* LaAlO3 glass, reaction Al-O + H2 → Al-H + H-O of one molecule with one Al-O bond, at a representative 1.78 Å Al–O bond, with the attacked Al coordinated by 4 O, and the leaving O by 2 Al and 1 La at 114° and 122° to that bond: PBE0-D3(BJ) on r²SCAN+rVV10 geometries (remark: not checked against measurements; a learned potential made the glass; the search is unsure in glasses with a metal) insertion energy of the intact molecule from the gas phase to a site beside the bond in the empty glass 0.10 eV
* densified form of amorphous SiO2, reaction Si-O + H2 → Si-H + H-O of one molecule with one Si-O bond, single site chosen for a low-energy product: bond length 1.65 Å, Si under attack with 4 O neighbors, departing O with 2 Si neighbors and a bond angle of 124°: PBE0-D3(BJ) on r²SCAN+rVV10 geometries (remark: not checked against measurements; the glass is a bond-switching model) insertion energy of the intact molecule from the gas phase to a site beside the bond in the empty glass 0.19 eV
* silicon-rich amorphous SiN:H containing 13 at.% hydrogen (modeled as Si52N56H16), reaction Si-N + HCl → Si-Cl + H-N of one molecule with one Si-N bond, N bound to 3 Si is displaced from Si with 1 H and 3 N ligands, at a single representative 1.75 Å bond forming Si–N–Si angles of 108° and 133°: r²SCAN on r²SCAN+rVV10 geometries (remark: not checked against measurements; the glass is a bond-switching model) insertion energy of the intact molecule from the gas phase to a site beside the bond in the empty glass 1.53 eV
* a-SiOC (9 at.% C, H-free, Si42C10O64 supercell), reaction Si-C + HCl → Si-Cl + H-C of one molecule with one Si-C bond, r(Si–C) = 1.88 Å, one bond chosen for a low product energy, attacked SiO_3C_1, leaving CSi_4, angles to the bond 108°, 110°, 128°: r²SCAN+rVV10 (remark: not checked against measurements; the glass is a bond-switching model) insertion energy of the intact molecule from the gas phase to a site beside the bond in the empty glass -0.42 eV
* a-Si:H with 10 at.% H (H12Si108 model), reaction Si-Si + H2S → Si-SH + H-Si of one molecule with one Si-Si bond, one Si–Si bond (2.35 Å) chosen for a low-lying TS, with 4 Si around the attacked atom and 4 Si around the leaving atom, whose other bonds lie at 99°, 104° and 119° to it: rev-vdW-DF2 on r²SCAN+rVV10 geometries (remark: not checked against measurements; a learned potential made the glass; some cells of the glass have a lower form) insertion energy of the intact molecule from the gas phase to a site beside the bond in the empty glass -0.40 eV
* a-SiC:H with 42 at.% H (modeled as Si40C44H60), reaction Si-Si + CH3OH → Si-OCH3 + H-Si of one molecule with one Si-Si bond, cleaving one typical 2.47 Å bond, attacked Si center with 3 C and 1 Si ligands, leaving Si with 3 C and 1 Si, angles to the bond at the leaving atom 101°, 110° and 119°: PBE0-D3(BJ) on r²SCAN+rVV10 geometries (remark: not checked against measurements; the glass is a bond-switching model) insertion energy of the intact molecule from the gas phase to a site beside the bond in the empty glass 1.82 eV
* amorphous SiBCN (hydrogen content 8 at.%, cell composition Si28B24N54C8H10), reaction Si-N + CH3OH → Si-OCH3 + H-N of one molecule with one Si-N bond, attack on Si bonded to 4 N, cleaving one typical 1.79 Å bond to N that links 3 Si, at 114° and 132° to that bond: r²SCAN on r²SCAN+rVV10 geometries (remark: not checked against measurements; the glass is a bond-switching model; this glass's gap and easiest reactions may be those of defects) insertion energy of the intact molecule from the gas phase to a site beside the bond in the empty glass -0.25 eV
* sp²-bonded a-BN, reaction B-N + H2S → B-SH + H-N of one molecule with one B-N bond, attack on B bonded to 3 N, cleaving one typical 1.51 Å bond to N that links 3 B, at 102° and 125° to that bond: rev-vdW-DF2 on r²SCAN+rVV10 geometries (remark: not checked against measurements; the glass is a bond-switching model) insertion energy of the intact molecule from the gas phase to a site beside the bond in the empty glass -0.12 eV
* GeSe2 glass, reaction Ge-Se + NH3 → Ge-NH2 + H-Se of one molecule with one Ge-Se bond, for cleavage of one 2.37 Å bond selected for a low transition-state energy, where the attacked Ge has 4 Se neighbors and the departing Se has 2 Ge neighbors, with an Ge–Se–Ge angle of 101°: r²SCAN+rVV10 (remark: not checked against measurements; a learned potential made the glass) insertion energy of the intact molecule from the gas phase to a site beside the bond in the empty glass -0.42 eV